Computed values

Compound, System, Functional, Remark, q for E_VBM ≤ EF ≤ E_CBM in a-In3GaZn2O8 [e]
oxygen vacancy near the a-Al2O3/a-In3GaZn2O8 interface, 5.2 Å into the amorphous Al2O3 from interface 1, r2SCAN, one site in one model; shallow levels aren't counted; a nearby site is lower; a lower state of another sort isn't counted; a lower structure may be missing, 2
O vacancy decorated with 2 H atoms near the amorphous HfO2/amorphous In3GaZn2O8 interface, 6.4 Å into the amorphous In3GaZn2O8 from interface 1, HSE06, one site in one model; shallow levels aren't counted; the passivant doesn't stay bonded at the defect, 4